formula	system	functional	remark	mean initial-state ΔE_B(O 1s) relative to the same atoms with no defect [eV]
low-density non-crystalline InGaZnO4 (mass density 5.53 g/cm³)	18 non-hydroxyl O atoms (those within 4 Å of the defect) at an O vacancy holding two H (charge +2; as one H on metal and a hydroxyl; the missing O was bonded to 2 In, 1 Ga and 1 Zn; nearest metals Ga at 1.7 Å, Zn at 2.0 Å, In at 2.6 Å, In at 2.9 Å and Ga at 3.1 Å)	r2SCAN	not checked against measurements; a learned potential made the glass; without the cell's charged background, about 0.2 eV higher per unit of positive charge	0.15